DFT results

With DFT (LDA), we obtain for CsCl-type CoSi a density of states within about 0.2 eV of the Fermi level of 1.019 states/eV per atom, a mean Fermi velocity of 2.564 10⁵ m/s, a spin polarisation near the Fermi level of -21.28 %, a largest spin moment on one atom of 0.157 μB and an energy relative to the P213 structure of 216.5 meV/atom.
With PET-OMat-S (machine-learned potential), we obtain for CuAl2-type Zr2Ni (under uniaxial strain of +0.75% in the [110] direction) an energy relative to the unstrained cell of 0.058 meV/atom and a uniaxial stress, positive in tension of 0.126 GPa.